Formula & Symmetry & Functional & net magnetization [μ_B/atom] \\
\hline
rhombohedral Na2Sr2O3 & R-3m & r²SCAN+rVV10 & 0.00 \\
hexagonal copper monotelluride & P63/mmc & DFT (r2SCAN) & 0.00 \\
Sc2CI2 & R-3m & r²SCAN+rVV10 & 0.00 \\
cubic Ba2TiTeO6 & Fm-3m & hybrid DFT (HSE06) & 0.00 \\
monoclinic KHTeO3 & P21 & r²SCAN+rVV10 & 0.00 \\
orthorhombic stannous fluoride & Pna21 & DFT (r2SCAN) & 0.00 \\
cubic K2LiScH6 & Fm-3m & HSE06+D3 & 0.00 \\
tetragonal Li2Hg2Al & I4mm & DFT-PBEsol & 0.00 \\